Simulation summary

[r²SCAN] Ta6Mo12Ga5AlB24 (space group P-62m): G = 157.9 GPa, E-modulus = 390 GPa
[r2SCAN+rVV10] AuSb4P5 (space group P-1): crystallographic density D_x = 5.77 g/cm3, energy above the lowest-energy combination of other phases = 72 meV per atom, cohesive energy of the solid = 3.24 eV/atom, Fermi-level density of states = 0.20 per eV per atom
[r²SCAN] Nb4O5 (space group P4_2/nmc): heat of formation = -2.4 eV/atom
[r²SCAN] La7B (space group P2/m) (remark: the magnetic order is undecided): largest site-resolved magnetic moment = 0.14 μB, magnetic polarization J = 0.00 T, absolute spin polarisation at the Fermi level = 0.00 %, energy of the lowest non-ferromagnetic order relative to the ferromagnetic state = -3 meV per magnetic atom
[r2SCAN+U] Li2CoO2 (space group P-3m1): heat of formation = -1.7 eV/atom
[r²SCAN] Al2TaO5 (space group P1): heat of formation = -3.1 eV/atom
[r2SCAN+U] La2MgNiO5 (space group P21/m): cell volume per atom = 13 Å³/atom
[r²SCAN] Be2(BO3)F (space group R32): crystallographic density D_x = 2.24 g/cm3, energy above the lowest-energy combination of other phases = -54 meV per atom, cohesive energy of the solid = 6.32 eV/atom
[r²SCAN] Cr4Te5 (space group I4/m): G = 29 GPa, E-modulus = 73 GPa
[BEEF-vdW] Ca2MgBe6Al3P9 (space group P63), compare: mixture: energy of formation ΔE_f at the BEEF-vdW level = -0.589 eV/atom, BEEF-vdW ensemble standard deviation of the formation energy = 0.166 eV/atom, uncertainty in the energy above the competing-phase mixture = 6 meV per atom, fraction of ensemble samples in which its formation from the competing phases is energetically favourable = 0.00 %
[r²SCAN] CoNi2 (space group Pnma): cell volume per atom = 11 Å³/atom
[r2SCAN+U] Cu6InO8 (space group Fm-3m) (remark: the magnetic order is undecided): net magnetic moment μ = 0.1 μB/atom
[r²SCAN] K8Pb2O7(O2) (space group P1), (11-1) surface: γ_surf = 0.4 J/m²
[r2SCAN+rVV10] In33As28S7 (space group R3): cell volume per atom = 28 Å³/atom
[r2SCAN+rVV10] zinc gallium selenide (ZnGa2Se4) (space group P2_1/m): G = 20 GPa, E-modulus = 52 GPa
[r²SCAN] FeRuO4 (space group Cmmm): bulk modulus = 197 GPa
[r²SCAN] ScFeRu2B2 (space group P-6m2): crystallographic density D_x = 7.13 g/cm3, energy above the lowest-energy combination of other phases = 639 meV per atom, cohesive energy of the solid = 5.56 eV/atom, Fermi-level density of states = 0.29 per eV per atom
[r2SCAN+U] Mg13Cd3Zn2Ni3O21 (space group Cm): spin-spiral energy gain over the lowest collinear state = 0.9 meV per magnetic atom, magnitude of the spin-spiral wave vector q = 268 ° per nm, spin-spiral period length 2π/q = 13 angstrom, canting angle from collinear alignment of the spin spiral's closest spins that rotate relative to each other = 87 degrees
[r²SCAN] Mn2Ir3Al2 (space group I4/mmm), (001) surface: work function Φ = 2.9 eV
[r²SCAN] AgScIr2O6 (space group C2/m): crystallographic density D_x = 8.93 g/cm3, energy above the lowest-energy combination of other phases = 28 meV per atom, cohesive energy of the solid = 5.36 eV/atom, Fermi-level density of states = 0.30 per eV per atom
[r²SCAN] ScTcO4 (space group I4_1md) (remark: not an altermagnet): current spin polarization along the optimal direction = 0.00 %, largest altermagnetic band splitting = 0.00 eV, average altermagnetic (AM) splitting of opposite-spin bands = 0.000 eV
[r²SCAN] Sr4ZnO5 (space group Cmcm): crystallographic density D_x = 4.99 g/cm3, energy above the lowest-energy combination of other phases = 80 meV per atom, cohesive energy of the solid = 4.92 eV/atom
[PBEsol] Ca3CuNi2N3 (space group Cccm), (001) surface: γ_surf = 1.4 J/m²
[r²SCAN] YTa3N6 (space group R3): crystallographic density D_x = 9.78 g/cm3, energy above the lowest-energy combination of other phases = 54 meV per atom, cohesive energy of the solid = 7.06 eV/atom